First-principles data

We ran r2SCAN + spin-orbit coupling on strontium zirconium selenide (SrZrSe$_{3}$) (Pnma) (remark: The undoped crystal's own electrons and holes change the coefficient by 10 μV/K or more up to 10¹⁸ per cm³ at 600 K and up to 10¹⁹ at 900 K, and the second set's often at heavier doping and lower temperature too. Those values hang on the gap, and on giving electrons and holes the same relaxation time. r2SCAN usually makes a gap too narrow. HSE06 gives these bands a gap of 0.69 eV) and found that its undoped Seebeck coefficient α at 300 K (scattering rate ∝ DOS) is 280 uV/K, its undoped Seebeck coefficient α at 600 K (scattering rate ∝ DOS) is 124 uV/K and its undoped Seebeck coefficient α at 900 K (scattering rate ∝ DOS) is 64 uV/K. We ran r2SCAN + spin-orbit coupling on AuSbO$_{3}$ (C2/m) (remark: The undoped crystal's own electrons and holes change the coefficient by 10 μV/K or more up to 10²⁰ per cm³ at 300 K, up to 10²⁰ at 600 K and up to 10²¹ at 900 K, and the second set's often at heavier doping and lower temperature too. Those values, of which some even have their sign reversed, hang on the overlap, and on giving electrons and holes the same relaxation time. r2SCAN can close a real gap. HSE06 gives these bands a gap of 0.44 eV) and found that its undoped Seebeck coefficient α at 300 K (scattering rate ∝ DOS) is -74 uV/K, its undoped Seebeck coefficient α at 600 K (scattering rate ∝ DOS) is -104 uV/K and its undoped Seebeck coefficient α at 900 K (scattering rate ∝ DOS) is -102 uV/K. We ran r2SCAN + spin-orbit coupling on In2GeS (I-42d) (remark: The undoped crystal's own electrons and holes change the coefficient by 10 μV/K or more up to 10¹⁹ per cm³ at 600 K and up to 10²⁰ at 900 K, and the second set's often at heavier doping and lower temperature too. Those values, of which some even have their sign reversed, hang on the gap, and on giving electrons and holes the same relaxation time. r2SCAN usually makes a gap too narrow. HSE06 gives these bands a gap of 0.70 eV) and found that its undoped Seebeck coefficient α at 300 K (scattering rate ∝ DOS) is -550 uV/K, its undoped Seebeck coefficient α at 600 K (scattering rate ∝ DOS) is -217 uV/K and its undoped Seebeck coefficient α at 900 K (scattering rate ∝ DOS) is -124 uV/K. When ZnGa4As4S (R3m) is calculated with r2SCAN + spin-orbit coupling (remark: The undoped crystal's own electrons and holes change the coefficient by 10 μV/K or more up to 10¹⁸ per cm³ at 900 K, and the second set's often at heavier doping and lower temperature too. Those values hang on the gap, and on giving electrons and holes the same relaxation time. r2SCAN usually makes a gap too narrow. HSE06 gives these bands a gap of 1.32 eV), the undoped Seebeck coefficient α at 600 K (scattering rate ∝ DOS) is -782 uV/K and the undoped Seebeck coefficient α at 900 K (scattering rate ∝ DOS) is -521 uV/K.